DFT results

| formula | space group | case | theory | ionization energy [eV] |
|---|---|---|---|---|
| La₂SnO₂S₃(011) | Pnma | La-terminated, with S beneath, from the bulk band edges | r²SCAN | 5.11 |
| Y₄C₇(010) | P2₁/c | Y-terminated, with Y and C beneath, from the bulk band edges | r²SCAN | 3.65 |
| Ga₂SiTe(001) | I4̄2d | terminated by half a layer of Ga, with SiTe beneath, from the bulk band edges | HSE | 4.87 |
| Ni₃Se₄O₁₀Cl₂(010) | C2/m | NiCl₂-terminated, with 3 O beneath, from the bulk band edges | HSE | 7.88 |
| BiGeTe₃(112̄6) | P3̄1m | terminated by Te (out of BiGeTe₃), with Ge₀.₅Te₁.₅ (out of BiGeTe₃), BiGe₀.₅Te₁.₅ (out of BiGeTe₃), BiGeTe₂ (out of BiGeTe₃) and BiGeTe₃ beneath, from the bulk band edges | r2SCAN+rVV10 | 4.96 |
| B20 OsSi(110) | - | Si-terminated, with OsSi beneath, from the bulk band edges | r²SCAN | 5.36 |
| Sr₂Mn(PO₄)(P₂O₇) | P2₁/c | (011)-oriented surface, SrO₄-terminated, with O beneath, from the bulk band edges | r2SCAN+U | 6.80 |
| Li2GeO3 | Cmc21 | (100) surface, ending in Li over O, from the bulk band edges | r²SCAN | 6.51 |
| Bi₃InMo₂O₁₂(110) | C2/c | O-terminated, with O, Mo, half a layer of O, O, O, Bi and Bi beneath, from the bulk band edges | HSE | 8.88 |
| Mg₂CdZnSe₄(110) | I4̄2m | Se-terminated, with 2 Mg beneath, from the bulk band edges | HSE | 6.44 |
| Y₃CuSiS₇(101̄0) | P6₃ | S-terminated, with S and Y beneath, from the bulk band edges | r²SCAN | 5.84 |
| ordered Hg₀.₂₅Zn₀.₇₅Se(110) | Pmn2₁ | Se-terminated, with Zn and Se beneath, from the bulk band edges | HSE | 6.06 |